Mg3PCl3 (Pm, monoclinic) by HSE06 -> elastic Debye temperature 247.8 K
Y4Se3SCl4 (Fmm2, orthorhombic) by rVV10 (remark: doubtful) -> hole mass (harmonic mean over directions) 0.753 m_e
Pb3HgSeTe3 (Amm2, orthorhombic) by PET-MAD-S 1.6 (machine-learned potential) -> shear modulus (Hill average) 11.85 GPa, Young's modulus (Hill average) 30.49 GPa, Poisson's ratio (Hill average) 0.286, longitudinal speed of sound in a polycrystal 2.260 km/s, transverse speed of sound in a polycrystal 1.237 km/s, elastic Debye temperature 126.3 K
Y2CuAu (Fm-3m, cubic) by HSE06 -> density of states within about 0.2 eV of the Fermi level 0.409 states/eV per atom, mean Fermi velocity 6.237 10⁵ m/s